Simulation summary

* alpha-quartz SiO2 [P3221], C on O's site next to interstitial K, in its lowest form at each charge: r²SCAN (remark: not checked against measurements) transition level above valence band (0/-1) 3.38 eV, pressure coefficient of the transition level's height above the valence band (0/-1) 1 meV/GPa, pressure coefficient of the transition level's depth below the conduction band (0/-1) 92 meV/GPa
* GaAl3P4 [P-43m], interstitial Au, an ordered alloy: r²SCAN with HSE06 band edges (remark: a lower state may be missing; spin-orbit coupling matters here, and is left out; less sure for a partly filled d or f shell; a charge may not be stable) transition level above valence band (+1/0) 1.63 eV, transition level below conduction band (+1/0) 0.68 eV, transition level above valence band (0/-1) 1.72 eV, transition level below conduction band (0/-1) 0.59 eV
* β-Si3N4, V_N-Hf_Si, on the N site with 3 Si neighbours at a mean 1.73 Å, net spin 1 μB at charge 0 and 0 μB at charge -1: HISS (remark: this method missed its lab check) transition level above valence band (0/-1) 3.43 eV, transition level below conduction band (0/-1) 3.20 eV
* bixbyite La2O3, Nb_La defect, on the 24d site with 6 O neighbours at a mean 2.45 Å: HSE (remark: less sure for a partly filled d or f shell; r2SCAN misplaces the host's 4f levels; a charge may not be stable; the host's gap may be too narrow) transition level above valence band (+2/+1) 3.95 eV, transition level below conduction band (+2/+1) 0.99 eV, transition level above valence band (+1/0) 4.06 eV, transition level below conduction band (+1/0) 0.89 eV, transition level above valence band (-1/-2) 4.85 eV, transition level below conduction band (-1/-2) 0.10 eV
* rhombohedral LaAlO3 [R-3c], vanadium (V, which isn't a vacancy) on Al's site, in its lowest form at each charge: HSE (remark: not checked against measurements) transition level above valence band (+1/0) 2.74 eV
* cubic magnesium oxide MgO [Fm-3m, cubic], N_O defect, net spin 1 μB at charge +4 and 0 μB at charge +3: r²SCAN (remark: it has rearranged away from the named sites; the spin is unsure; an unsure charge correction; one charge would lose its carrier to a band; this method missed its lab check) transition level above valence band (+4/+3) -0.61 eV, transition level below conduction band (+4/+3) 6.30 eV
* rutile (TiO2), Mn_Ti defect, net spin 4 μB at charge +1 and 3 μB at charge 0: HISS (remark: the same atoms are lower as another defect; depends on the cell's size; the host itself traps this carrier about as well; this method missed its lab check) transition level above valence band (+1/0) 0.79 eV, transition level below conduction band (+1/0) 3.36 eV
* excess W atom in non-crystalline GeSe, mean over cells' lowest sites: r²SCAN+rVV10 on r²SCAN geometries (remark: not checked against measurements; a learned potential made the glass; inside a band) transition level above valence band (+6/+5) -0.34 eV, transition level above valence band (+5/+4) -0.31 eV, transition level above valence band (+4/+3) -0.23 eV
* extra Ag atom in PSG with P:Si = 1:8, mean over cells' lowest sites: DD-PBE0 on r²SCAN geometries (remark: not checked against measurements; the glass is a bond-switching model; this method may prefer other sites) transition level above valence band (+2/+1) 0.96 eV
* substitutional Hf on the N site (Hf_N) in freestanding monolayer h-BN: HSE (remark: the same atoms are lower as another defect; such values missed their lab check) transition level above valence band (+1/0) 1.39 eV, transition level relative to the vacuum level (+1/0) -5.18 eV, transition level above valence band (0/-1) 3.94 eV, transition level relative to the vacuum level (0/-1) -2.63 eV
* corundum (Al2O3), H_i-Si_Al, net spin 0 μB at charge +2 and 1 μB at charge +1: HISS (remark: it has rearranged away from the named sites; one charge is never the lowest (negative U); the pair isn't bound at some charges; this method missed its lab check) transition level above valence band (+2/+1) 6.54 eV, transition level below conduction band (+2/+1) 2.91 eV
* orthorhombic magnesium zinc oxide MgZnO2 [Pmc21, orthorhombic], Sc_Zn defect, an ordered alloy: HSE06 + a hydrogenic model with r²SCAN's band mass (remark: less sure for a partly filled d or f shell; the host's gap may be too narrow; this method missed its lab check) transition level above valence band (+1/0) 3.78 eV, transition level below conduction band (+1/0) 0.08 eV
* wurtzite AlN, Zn_Al-Y_Al, in its lowest form at each charge: DD-r²SCAN (remark: its two charges lie on unlike sites or axes; not checked against measurements) transition level above valence band (0/-1) 1.58 eV, pressure coefficient of the transition level's height above the valence band (0/-1) 6 meV/GPa, pressure coefficient of the transition level's depth below the conduction band (0/-1) 38 meV/GPa
* wurtzite ZnO [P63mc, hexagonal], Li_i-Ag_Zn, in its lowest form at each charge: HSE (remark: not checked against measurements) transition level above valence band (+1/0) 0.64 eV, pressure coefficient of the transition level's height above the valence band (+1/0) -1 meV/GPa, pressure coefficient of the transition level's depth below the conduction band (+1/0) 17 meV/GPa
* monoclinic ZrO2 [P21/c, monoclinic], Ge_Zr-C_O, in its lowest form at each charge: HSE (remark: its two charges lie on unlike sites or axes; not checked against measurements) transition level above valence band (+2/-2) 3.34 eV, pressure coefficient of the transition level's height above the valence band (+2/-2) -1 meV/GPa, pressure coefficient of the transition level's depth below the conduction band (+2/-2) -2 meV/GPa
* monoclinic As2Se3, Cr_i defect: DD-RSH-CAM (remark: a lower state may be missing; less sure for a partly filled d or f shell; this method missed its lab check) transition level above valence band (+2/+1) 1.52 eV, transition level below conduction band (+2/+1) 0.63 eV
* triclinic Ge4Se3S [P-1, triclinic], Bi_Ge defect, an ordered alloy, on the 2i site with 1 S + 2 Se neighbours at a mean 2.53 Å: HSE (remark: spin-orbit coupling matters here, and is left out; this method missed its lab check) transition level above valence band (+1/-1) 1.19 eV, transition level below conduction band (+1/-1) 0.28 eV
* diamond cubic Si [Fd-3m, cubic], O_i-N_Si, net spin 1 μB at charge 0 and 0 μB at charge -1: r²SCAN (remark: this method missed its lab check) transition level above valence band (0/-1) 0.73 eV, transition level below conduction band (0/-1) 0.05 eV
* zinc-blende InP, In_P defect, in its lowest form at each charge: HSE (remark: the spin is unsure) transition level above valence band (+1/0) 0.72 eV, pressure coefficient of the transition level's height above the valence band (+1/0) -10 meV/GPa, pressure coefficient of the transition level's depth below the conduction band (+1/0) 99 meV/GPa
* In3AlAs4 [P-43m], Pt on In's site, an ordered alloy: G0W0@r²SCAN + r²SCAN+rVV10 relaxation energies (remark: spin-orbit coupling matters here, and is left out; less sure for a partly filled d or f shell; not converged with the cell's size; not checked against measurements) transition level above valence band (+1/0) 0.31 eV
* wurtzite GaN [P63mc], Ca on Ga's site next to Mn on Ga's site, in its lowest form at each charge: HSE (remark: not checked against measurements) transition level above valence band (0/-1) 1.39 eV, pressure coefficient of the transition level's height above the valence band (0/-1) 15 meV/GPa, pressure coefficient of the transition level's depth below the conduction band (0/-1) 24 meV/GPa
* zinc-blende GaSb, Ga_Sb-Ga_Sb, in its lowest form at each charge: r²SCAN (remark: the pair may not be bound; one charge would lose its carrier to a band; not checked against measurements) transition level above valence band (-2/-3) 0.46 eV, pressure coefficient of the transition level's height above the valence band (-2/-3) 14 meV/GPa, pressure coefficient of the transition level's depth below the conduction band (-2/-3) 127 meV/GPa
* stibnite (Sb2S3), Mo_i defect: r²SCAN+rVV10 with HSE06 band edges (remark: a lower state may be missing; less sure for a partly filled d or f shell) transition level above valence band (+4/+3) 0.55 eV, transition level below conduction band (+4/+3) 1.28 eV, transition level above valence band (-1/-2) 1.25 eV, transition level below conduction band (-1/-2) 0.57 eV, transition level above valence band (-2/-3) 1.50 eV, transition level below conduction band (-2/-3) 0.33 eV
* an extra Pd atom in hydrogenated amorphous silicon nitride (SiN:H) with 20% H, mean over cells' lowest sites: PBEsol on r²SCAN geometries (remark: not checked against measurements; the glass is a bond-switching model; the guest binds to a flaw of the glass in some cells) transition level above valence band (+2/0) 0.74 eV, transition level above valence band (0/-1) 2.82 eV